MgZnO2 (P3m1) (+2% biaxial strain in the (0001) plane) was studied in rigid-ion Morse (force field), where its energy relative to the unstrained cell equals 3.578 meV/atom and its mean in-plane stress, positive in tension equals 2.026 GPa.
In3GaN4 (P3m1) (+1% biaxial strain in the (0001) plane) was studied in PET-OMat-S (machine-learned potential), where its energy relative to the unstrained cell equals 2.288 meV/atom and its mean in-plane stress, positive in tension equals 2.425 GPa.
rhombohedral Tl₈C₄Te₂SeS (R3m) (-2% equibiaxial strain in (11-20)) was studied in PBE+D4 (remark: doubtful: it includes the strain energy of another functional's geometry), where its energy relative to the unstrained cell equals 11.18 meV/atom.
Within MACE-MPA-0 (machine-learned potential), monoclinic Ti₃ZrSi₂Ge₂ (Pm) (-1.6% equibiaxial strain in (010)) is found to have an energy relative to the unstrained cell of 7.374 meV/atom and a mean in-plane stress, positive in tension of -4.692 GPa.